Q: What does LAK give for TiNbMoAl5 (P4/mmm)?
A: The density of states N(E) averaged over approximately E$_F$ ± 0.4 eV is 0.512 states/eV per atom.

Q: What does DFT-PBEsol give for a neutral vacancy on the nickel sublattice ($\mathrm{V_{Ni}}$) (next to 6 Ge, 3 Ni and 4 Pt) in trigonal Pt$_3$Ni$_4$Ge$_4$ (P3m1) (calculated in a cell of 33 atoms)?
A: The density of states N(E) averaged over approximately E$_F$ ± 0.4 eV is 0.492 states/eV per atom.

Q: What does HISS give for a neutral vacancy on the zinc sublattice ($\mathrm{V_{Zn}}$) in tetragonal Pt$_9$Zn$_2$In (P4/mmm) (calculated in a cell of 24 atoms)?
A: The density of states N(E) averaged over approximately E$_F$ ± 0.4 eV is 0.576 states/eV per atom.

Q: What does DFT-r2SCAN give for Cr substituting for Au in Au (Im-3m) (6.25% Cr)?
A: The density of states N(E) averaged over approximately E$_F$ ± 0.4 eV is 0.313 states/eV per atom, the spin polarisation near the Fermi level is 20.04 %, the cell spin magnetic moment is 4.27 Bohr magnetons and the max. atomic spin moment m$_s$ is 3.934 Bohr magnetons.

Task: estimate the DFT-HSE06 result for a nitrogen dopant on an oxygen site ($\mathrm{N_{O}}$) in cubic Hf$_3$ZrO (Pm$\bar{3}$m) (doped with 12.5% nitrogen).
Answer: density of states N(E) averaged over approximately E$_F$ ± 0.4 eV 0.559 states/eV per atom

Task: estimate the r2SCAN+SOC result for Sc5Ga2Si (Fmmm).
Answer: density of states N(E) averaged over approximately E$_F$ ± 0.4 eV 0.996 states/eV per atom

Q: What does DFT-r2SCAN give for a neutral vacancy on the tin sublattice ($\mathrm{V_{Sn}}$) (5-fold site) in tetragonal Sr$_2$Rh$_4$Sn$_3$Bi (P$\bar{4}$m2) (calculated in a cell of 30 atoms)?
A: The density of states N(E) averaged over approximately E$_F$ ± 0.4 eV is 0.524 states/eV per atom.

Task: estimate the rVV10 result for a sulfur dopant on a selenium site ($\mathrm{S_{Se}}$) (site 4 of 5) in triclinic Hf$_3$V$_2$Se$_{10}$ (P$\bar{1}$) (1 of 20 replaced) (remark: doubtful: the cells may differ in a second way, such as a distortion that only some of them made, so their differences needn't come from the stated change).
Answer: density of states N(E) averaged over approximately E$_F$ ± 0.4 eV 0.434 states/eV per atom, spin polarisation near the Fermi level 64.97 %, cell spin magnetic moment 4.497 Bohr magnetons and max. atomic spin moment m$_s$ 1.294 Bohr magnetons

Task: estimate the DFT-PBEsol result for a neutral vacancy on the tantalum sublattice ($\mathrm{V_{Ta}}$) (6-fold site) in trigonal Ti$_3$Ta$_3$C$_4$Si$_2$ (P$\bar{3}$m1) (calculated in a cell of 48 atoms).
Answer: density of states N(E) averaged over approximately E$_F$ ± 0.4 eV 0.303 states/eV per atom

Task: estimate the DFT-HSE06 result for a neutral vacancy on the zinc sublattice ($\mathrm{V_{Zn}}$) (next to 2 Mg, 1 Ni and 9 Zn) in triclinic MgNiZn$_{11}$ (P$\bar{1}$) (calculated in a cell of 26 atoms).
Answer: density of states N(E) averaged over approximately E$_F$ ± 0.4 eV 0.244 states/eV per atom

Q: What does DFT-HSE06 give for neutral antisite zirconium on the cobalt sublattice ($\mathrm{Zr_{Co}}$) in monoclinic Hf$_2$Zr$_2$Co$_2$In$_5$ (P2/m) (calculated in a cell of 33 atoms)?
A: The density of states N(E) averaged over approximately E$_F$ ± 0.4 eV is 0.419 states/eV per atom.

Task: estimate the DFT (LDA) result for cubic HgSnBi$_2$ (Fm$\bar{3}$m).
Answer: density of states N(E) averaged over approximately E$_F$ ± 0.4 eV 0.621 states/eV per atom

Task: estimate the DFT-PBEsol result for neutral interstitial carbon ($\mathrm{C_{i}}$) in rhombohedral Ba$_2$Pd$_6$SiP (R$\bar{3}$m) (calculated in a cell of 30 atoms).
Answer: density of states N(E) averaged over approximately E$_F$ ± 0.4 eV 0.354 states/eV per atom

Q: What does TASK give for neutral interstitial oxygen ($\mathrm{O_{i}}$) in tetragonal PtPd$_8$ (I4/mmm) (calculated in a cell of 27 atoms)?
A: The density of states N(E) averaged over approximately E$_F$ ± 0.4 eV is 1.422 states/eV per atom.

Task: estimate the DFT-PBEsol result for monoclinic Y$_3$Sc$_3$C$_2$ (C2) (remark: doubtful: it relaxed to a cell whose proportions differ from the given one's by over 8%).
Answer: density of states N(E) averaged over approximately E$_F$ ± 0.4 eV 1.080 states/eV per atom, G$_H$ 39.87 GPa, E$_{Hill}$ 99.09 GPa, frequency of the highest optical mode at Γ in the computed cell 488.6 cm-1, formation energy referenced to the Immm phases of Y$_3$C and Sc$_3$C 24.64 meV atom⁻¹ and ν$_H$ 0.243

Q: What does DFT (LDA) give for an arsenic dopant on a germanium site ($\mathrm{As_{Ge}}$) in cubic Fe$_{12}$CoGe$_3$ (Pm$\bar{3}$m) (1 of 6 replaced)?
A: The density of states N(E) averaged over approximately E$_F$ ± 0.4 eV is 1.144 states/eV per atom, the spin polarisation near the Fermi level is 0.97 %, the cell spin magnetic moment is 44.05 Bohr magnetons and the max. atomic spin moment m$_s$ is 2.407 Bohr magnetons.